Computed values

| formula | system | method | remark | result |
|---|---|---|---|---|
| regular Si–N bond in the interfacial region of Si3N4 on Si(001) | 0.5 Å into the Si from interface 1, total charge 0, reaction: among the atoms of Si-N + HF, a step that breaks F-H and forms Si-F and N-H | r2SCAN+rVV10 + transition-state theory with a kT/h prefactor | one path at one site in one model; a more direct path may be much lower; not checked against measurements | log10 of the forward rate constant (s⁻¹) from the ZPE-corrected barrier at 125 °C 6.4; log10 of the forward rate constant (s⁻¹) from the ZPE-corrected barrier at 400 °C 9.3; zero-point-corrected log10 of the reverse reaction rate in s⁻¹ at 125 °C 5.3; zero-point-corrected log10 of the reverse reaction rate in s⁻¹ at 400 °C 8.6 |
| ordinary Si–O bond near the interface between the SiO2 film and the polar surfaces of 4H-SiC (model no. 4) | 1.4 Å into the amorphous SiO2 from interface 1, the Si face, (0001), of 4H-SiC against SiO2, total charge 0, reaction: Si-O + H2 → Si-H + H-O | HISS + transition-state theory with a kT/h prefactor | one path at one site in one model; not checked against measurements | log10 of the forward rate constant (s⁻¹) from the ZPE-corrected barrier at 125 °C -19.3; log10 of the forward rate constant (s⁻¹) from the ZPE-corrected barrier at 400 °C -5.9; zero-point-corrected log10 of the reverse reaction rate in s⁻¹ at 125 °C 1.4; zero-point-corrected log10 of the reverse reaction rate in s⁻¹ at 400 °C 6.3 |
| a Ge dangling bond (backed by two O and one Ge) near the interface of GeO2 on Ge(001) (model 2) | 1.1 Å into the amorphous GeO2 from interface 1, total charge 0, reaction: Ge• + NH3 → Ge-NH2 + H | HSE06 + transition-state theory with a kT/h prefactor | one path at one site in one model; the bonds that change differ from those named; the released atom ends up bonded, not free; a carrier stays in the bands, so the reacting atoms have another charge; not checked against measurements | log10 of the forward rate constant (s⁻¹) from the ZPE-corrected barrier at 125 °C -4.5; log10 of the forward rate constant (s⁻¹) from the ZPE-corrected barrier at 400 °C 2.8; zero-point-corrected log10 of the reverse reaction rate in s⁻¹ at 125 °C 1.2; zero-point-corrected log10 of the reverse reaction rate in s⁻¹ at 400 °C 6.2 |
| V_O near the SiO2/Al0.25Ga0.75N interface on the polar faces of Al0.25Ga0.75N | 3.0 Å into the amorphous SiO2 from interface 1, the metal face, (0001), of Al0.25Ga0.75N against SiO2, total charge +1, reaction: Si-H-Si → Si-Si + H on a nearby anion | r2SCAN + transition-state theory with a kT/h prefactor | one path at one site in one model; not checked against measurements | log10 of the forward rate constant (s⁻¹) from the ZPE-corrected barrier at 125 °C -10.1; log10 of the forward rate constant (s⁻¹) from the ZPE-corrected barrier at 400 °C -0.4; zero-point-corrected log10 of the reverse reaction rate in s⁻¹ at 125 °C -3.5; zero-point-corrected log10 of the reverse reaction rate in s⁻¹ at 400 °C 3.5 |
| Si₂Ge-back-bonded Ge dangling bond near the interface of SiO2 with strain-free Si0.5Ge0.5(001) | 0.5 Å into the Si0.5Ge0.5 from interface 2, total charge 0, reaction: Ge-H → bare Ge + H on a nearby anion | HSE06 + transition-state theory with a kT/h prefactor | one path at one site in one model; this method missed its lab check | log10 of the forward rate constant (s⁻¹) from the ZPE-corrected barrier at 125 °C -10.9; log10 of the forward rate constant (s⁻¹) from the ZPE-corrected barrier at 400 °C -1.0 |
| a regular Si-O bond near the interface of HfO2/SiO2 on Si0.75Ge0.25(001) strained to Si | 1.7 Å into the amorphous SiO2 from interface 1, the upper (001) face of Si0.75Ge0.25 against SiO2, total charge 0, reaction: among the atoms of Si-O + H2O, a step that breaks Hf-O and O-H and forms O-H and Si-O | HSE06 + transition-state theory with a kT/h prefactor | one path at one site in one model; a more direct path may be much lower; an end point may not be fully relaxed; not checked against measurements | log10 of the forward rate constant (s⁻¹) from the ZPE-corrected barrier at 125 °C -24.1; log10 of the forward rate constant (s⁻¹) from the ZPE-corrected barrier at 400 °C -8.8; zero-point-corrected log10 of the reverse reaction rate in s⁻¹ at 125 °C 6.1; zero-point-corrected log10 of the reverse reaction rate in s⁻¹ at 400 °C 9.1 |
| •Ga≡As3 defect near the Al2O3/In0.5Ga0.5As(110) interface | 1.2 Å into the In0.5Ga0.5As from interface 1, the upper (110) face of In0.5Ga0.5As against Al2O3, total charge 0, reaction: Ga-H + H2O → Ga-OH + H2 | r2SCAN+rVV10 + transition-state theory with a kT/h prefactor | one path at one site in one model; not checked against measurements | log10 of the forward rate constant (s⁻¹) from the ZPE-corrected barrier at 125 °C 3.6; log10 of the forward rate constant (s⁻¹) from the ZPE-corrected barrier at 400 °C 7.6 |
| V_O near the a-La2O3/a-HfO2 interface | 1.2 Å into the amorphous La2O3 from interface 1, total charge +1, reaction: H in the O vacancy → the vacancy + H on a nearby anion | HSE06 + transition-state theory with a kT/h prefactor | one path at one site in one model; an end point may not be fully relaxed; may include a change elsewhere in the stack; the path dips below its start; not checked against measurements | log10 of the forward rate constant (s⁻¹) from the ZPE-corrected barrier at 125 °C -19.9; log10 of the forward rate constant (s⁻¹) from the ZPE-corrected barrier at 400 °C -6.3 |
| a Si dangling bond (backed by two Si and one O) near the interface of Al2O3 on Si(001) | 0.6 Å into the Si from interface 1, the upper (001) face of Si against Al2O3, total charge 0, reaction: Si-H + NH3 → Si-NH2 + H2 | HSE06 + transition-state theory with a kT/h prefactor | one path at one site in one model; the bonds that change differ from those named; not checked against measurements | log10 of the forward rate constant (s⁻¹) from the ZPE-corrected barrier at 125 °C 0.5; log10 of the forward rate constant (s⁻¹) from the ZPE-corrected barrier at 400 °C 5.8 |
| Ge dangling bond backed by two Ge atoms and one Si atom near the interface of SiO2 on Si0.25Ge0.75(001) at its own lattice constant | 0.5 Å into the Si0.25Ge0.75 from interface 2, total charge 0, reaction: Ge• + HF → Ge-F + H | RPBE + transition-state theory with a kT/h prefactor | one path at one site in one model; a route with other bond changes is lower; not checked against measurements | log10 of the forward rate constant (s⁻¹) from the ZPE-corrected barrier at 125 °C -8.0; log10 of the forward rate constant (s⁻¹) from the ZPE-corrected barrier at 400 °C 0.8; zero-point-corrected log10 of the reverse reaction rate in s⁻¹ at 125 °C 9.4; zero-point-corrected log10 of the reverse reaction rate in s⁻¹ at 400 °C 11.1 |
| oxygen vacancy near the HfSiO4/Si(001) interface | 0.7 Å into the amorphous HfSiO4 from interface 2, the lower (001) face of Si against HfSiO4, total charge +1, reaction: H in the O vacancy → the vacancy + H on a nearby anion | HISS + transition-state theory with a kT/h prefactor | one path at one site in one model; not checked against measurements | log10 of the forward rate constant (s⁻¹) from the ZPE-corrected barrier at 125 °C -15.1; log10 of the forward rate constant (s⁻¹) from the ZPE-corrected barrier at 400 °C -3.4; zero-point-corrected log10 of the reverse reaction rate in s⁻¹ at 125 °C 0.5; zero-point-corrected log10 of the reverse reaction rate in s⁻¹ at 400 °C 5.8 |
| V_O near the a-Hf0.5Zr0.5O2/a-SiO2 interface | 0.3 Å into the amorphous Hf0.5Zr0.5O2 from interface 1, total charge +2, reaction: H in the O vacancy + H on a nearby anion → the vacancy + H2 | r2SCAN + transition-state theory with a kT/h prefactor | one path at one site in one model; may include a change elsewhere in the stack; more than one step, with one saddle converged; not checked against measurements | log10 of the forward rate constant (s⁻¹) from the ZPE-corrected barrier at 125 °C -11.4; log10 of the forward rate constant (s⁻¹) from the ZPE-corrected barrier at 400 °C -1.2; zero-point-corrected log10 of the reverse reaction rate in s⁻¹ at 125 °C -9.0; zero-point-corrected log10 of the reverse reaction rate in s⁻¹ at 400 °C 0.2 |
| oxygen vacancy near the SiO2/Si(001) interface | 1.3 Å into the amorphous SiO2 from interface 1, total charge 0, reaction: Si-Si + HF → Si-F + H-Si | r2SCAN + transition-state theory with a kT/h prefactor | one path at one site in one model; not checked against measurements | log10 of the forward rate constant (s⁻¹) from the ZPE-corrected barrier at 125 °C -3.7; log10 of the forward rate constant (s⁻¹) from the ZPE-corrected barrier at 400 °C 3.3; zero-point-corrected log10 of the reverse reaction rate in s⁻¹ at 125 °C -23.0; zero-point-corrected log10 of the reverse reaction rate in s⁻¹ at 400 °C -8.1 |
| near-interface C dangling bond with three Si back-bonds at Al2O3/4H-SiC(0001) | 0.9 Å into the 4H-SiC from interface 2, the C face, (000-1), of 4H-SiC against Al2O3, total charge 0, reaction: C-H → bare C + H in a nearby bond | HISS + transition-state theory with a kT/h prefactor | one path at one site in one model; may include a change elsewhere in the stack; the same calculation in HSE06 missed its lab check | log10 of the forward rate constant (s⁻¹) from the ZPE-corrected barrier at 125 °C -28.2; log10 of the forward rate constant (s⁻¹) from the ZPE-corrected barrier at 400 °C -11.2; zero-point-corrected log10 of the reverse reaction rate in s⁻¹ at 125 °C 3.0; zero-point-corrected log10 of the reverse reaction rate in s⁻¹ at 400 °C 7.3 |
| oxygen vacancy (V_O) in the vicinity of the β-Ga2O3(-201)/amorphous SiO2 interface | 1.7 Å into the β-Ga2O3 from interface 1, total charge +1, reaction: H in the O vacancy → the vacancy + H on a nearby anion | r2SCAN + transition-state theory with a kT/h prefactor | one path at one site in one model; not checked against measurements | log10 of the forward rate constant (s⁻¹) from the ZPE-corrected barrier at 125 °C -6.0; log10 of the forward rate constant (s⁻¹) from the ZPE-corrected barrier at 400 °C 2.0; zero-point-corrected log10 of the reverse reaction rate in s⁻¹ at 125 °C -4.6; zero-point-corrected log10 of the reverse reaction rate in s⁻¹ at 400 °C 2.8 |
| O vacancy near the interface of orthorhombic HfO2(100) on amorphous SiO2 | 0.3 Å into the orthorhombic HfO2 from interface 1, total charge 0, reaction: the O vacancy + H2 → 2 H on its cations | HISS + transition-state theory with a kT/h prefactor | one path at one site in one model; the bonds that change differ from those named; not checked against measurements | log10 of the forward rate constant (s⁻¹) from the ZPE-corrected barrier at 125 °C -5.9; log10 of the forward rate constant (s⁻¹) from the ZPE-corrected barrier at 400 °C 2.0; zero-point-corrected log10 of the reverse reaction rate in s⁻¹ at 125 °C -11.6; zero-point-corrected log10 of the reverse reaction rate in s⁻¹ at 400 °C -1.4 |
| threefold-coordinated Si with back bonds to one Ge, one O and one Si near the interface of HfO2/SiO2 on Si-strained Si0.5Ge0.5(001) | 0.4 Å into the Si0.5Ge0.5 from interface 4, the lower (001) face of Si0.5Ge0.5 against SiO2, total charge 0, reaction: Si-H + H2O → Si-OH + H2 | HISS + transition-state theory with a kT/h prefactor | one path at one site in one model; the molecule starts bonded to another atom; not checked against measurements | log10 of the forward rate constant (s⁻¹) from the ZPE-corrected barrier at 125 °C -18.0; log10 of the forward rate constant (s⁻¹) from the ZPE-corrected barrier at 400 °C -5.1 |
| an O vacancy near the interface of SiO2 on Si0.75Ge0.25(110) strained to Si | 0.1 Å into the Si0.75Ge0.25 from interface 1, total charge +1, reaction: Si-H-Si → Si-Si + H on a nearby anion | r2SCAN + transition-state theory with a kT/h prefactor | one path at one site in one model; not checked against measurements | log10 of the forward rate constant (s⁻¹) from the ZPE-corrected barrier at 125 °C -9.8; log10 of the forward rate constant (s⁻¹) from the ZPE-corrected barrier at 400 °C -0.3 |
| V_O defect in the vicinity of the interface between Al2O3 and the In-terminated (001) surface of InP | 0.1 Å into the amorphous Al2O3 from interface 1, the upper cation-terminated (001) face of InP against Al2O3, total charge +2, reaction: H in the O vacancy + H on a nearby anion → the vacancy + H2 | HSE06 + transition-state theory with a kT/h prefactor | one path at one site in one model; the reactants have a lower arrangement; not checked against measurements | log10 of the forward rate constant (s⁻¹) from the ZPE-corrected barrier at 125 °C -16.1; log10 of the forward rate constant (s⁻¹) from the ZPE-corrected barrier at 400 °C -4.0 |
| regular Si-O bond near the interface of SiO2 on the polar faces of GaN | 1.4 Å into the amorphous SiO2 from interface 2, the N face, (000-1), of GaN against SiO2, total charge 0, reaction: Si-O + H2 → Si-H + H-O | RPBE + transition-state theory with a kT/h prefactor | one path at one site in one model; the bonds that change differ from those named; may include a change elsewhere in the stack; not checked against measurements | log10 of the forward rate constant (s⁻¹) from the ZPE-corrected barrier at 125 °C -25.4; log10 of the forward rate constant (s⁻¹) from the ZPE-corrected barrier at 400 °C -9.5; zero-point-corrected log10 of the reverse reaction rate in s⁻¹ at 125 °C -2.3; zero-point-corrected log10 of the reverse reaction rate in s⁻¹ at 400 °C 4.2 |
| regular O atom near the a-Al2O3/a-In3GaZn2O8 interface | 2.0 Å into the amorphous Al2O3 from interface 1, total charge +1, reaction: O-H → H on another O, sought towards the channel's middle | HSE06 + transition-state theory with a kT/h prefactor | one path at one site in one model; not checked against measurements | log10 of the forward rate constant (s⁻¹) from the ZPE-corrected barrier at 125 °C -0.3; log10 of the forward rate constant (s⁻¹) from the ZPE-corrected barrier at 400 °C 5.3; zero-point-corrected log10 of the reverse reaction rate in s⁻¹ at 125 °C -4.3; zero-point-corrected log10 of the reverse reaction rate in s⁻¹ at 400 °C 3.0 |